According to r2SCAN-D4//ωB97X-D3(BJ), the gas-phase dissociative electron attachment e⁻ + Sb(iPr)Cl2 → SbCl2 + iPr⁻ (remark: not checked against measurements) has a thermodynamic threshold energy at 0 K of 2.45 eV.
According to B2GP-PLYP-D3(BJ)//ωB97X-D3(BJ), the gas-phase dissociative electron attachment e⁻ + GeCl3(OPh) → GeCl2(OPh) + Cl⁻ (remark: not checked against measurements) has a thermodynamic threshold energy at 0 K of 0.33 eV.
At the CCSD(T)//ωB97X-D3(BJ) level, the gas-phase dissociative electron attachment e⁻ + ReO3(OMe) → ReO2(OMe)⁻ + O (remark: not checked against measurements; a large triples correction) shows a thermodynamic threshold energy at 0 K of 4.22 eV.
At the r2SCAN-D4//ωB97X-D3(BJ) level, the gas-phase ion-pair formation e⁻ + BCl(OtBu) → BCl⁻ + OtBu⁺ (rearranged) + e⁻ (remark: not checked against measurements) shows a thermodynamic threshold energy at 0 K of 10.17 eV.
At the r2SCAN-D4//ωB97X-D3(BJ) level, the gas-phase ion-pair formation e⁻ + Rh(CNMe) → Rh⁺ + CNMe⁻ (as loosely held pieces) + e⁻ (CNMe: methyl isocyanide) (remark: not checked against measurements; an atom's spin-orbit lowering may be too small) shows a thermodynamic threshold energy at 0 K of 10.13 eV.
At the CCSD(T)//ωB97X-D3(BJ) level, the gas-phase dissociative electron attachment e⁻ + Zr(NH2)(NMe2) → Zr(NMe2) + NH2⁻ (remark: not checked against measurements; a ground state's spin is unsure) shows a thermodynamic threshold energy at 0 K of 3.48 eV.
According to B2GP-PLYP-D3(BJ)//ωB97X-D3(BJ), the gas-phase dissociative electron attachment e⁻ + SiHMeCl2 → SiMeCl2 + H⁻ (remark: not checked against measurements) has a thermodynamic threshold energy at 0 K of 3.32 eV.
According to B2GP-PLYP-D3(BJ)//ωB97X-D3(BJ), the gas-phase dissociative electron attachment e⁻ + Si(O)Me → SiO⁻ + CH3 (remark: not checked against measurements) has a thermodynamic threshold energy at 0 K of 0.86 eV.
At the B2GP-PLYP-D3(BJ)//ωB97X-D3(BJ) level, electron-impact ion-pair formation from gas-phase Rh(OH) giving Rh⁺ + OH⁻ (remark: not checked against measurements; an atom's spin-orbit lowering may be too small) shows a thermodynamic threshold energy at 0 K of 8.62 eV.
According to CCSD(T)//ωB97X-D3(BJ), the gas-phase DEA channel CuCl(C2H4) + e⁻ → Cu(C2H4)⁻ (as loosely bound fragments) + Cl (remark: not checked against measurements) has a thermodynamic threshold energy at 0 K of 4.18 eV.
At the r2SCAN-D4//ωB97X-D3(BJ) level, the gas-phase dissociative ionization e⁻ + Mo(cod)(CO)2 → Mo(CO)2⁺ + cod + 2 e⁻ (cod: 1,5-cyclooctadiene) (remark: not checked against measurements) shows a thermodynamic threshold energy at 0 K of 10.29 eV.
According to B2GP-PLYP-D3(BJ)//ωB97X-D3(BJ), the gas-phase ion-pair formation e⁻ + Fe(C4H6)(CO)2 → Fe(CO)2⁻ + 1,3-C4H6⁺ + e⁻ (ligand: butadiene) (remark: not checked against measurements; a ground state's spin is unsure; spin-contaminated) has a thermodynamic threshold energy at 0 K of 10.15 eV.
At the CCSD(T)//ωB97X-D3(BJ) level, the gas-phase dissociative electron attachment e⁻ + BH3(SMe2) → BH2(SMe2) + H⁻ (remark: not checked against measurements) shows a thermodynamic threshold energy at 0 K of 3.31 eV.
At the B2GP-PLYP-D3(BJ)//ωB97X-D3(BJ) level, the gas-phase dissociative electron attachment e⁻ + Zr(iPr)(OMe)3 → Zr(OMe)3⁻ + iPr (remark: not checked against measurements) shows a thermodynamic threshold energy at 0 K of 2.38 eV.
According to PBE0-D3(BJ)//ωB97X-D3(BJ), the gas-phase ion-pair formation e⁻ + Ga(OEt)2 → Ga(OEt)⁺ + OEt⁻ + e⁻ (remark: not checked against measurements) has a thermodynamic threshold energy at 0 K of 8.68 eV.
According to PBE0-D3(BJ)//ωB97X-D3(BJ), the gas-phase dissociative electron attachment e⁻ + SiEt(NMe2)2 → Si(NMe2)2 + C2H5⁻ (remark: not checked against measurements) has a thermodynamic threshold energy at 0 K of 2.05 eV.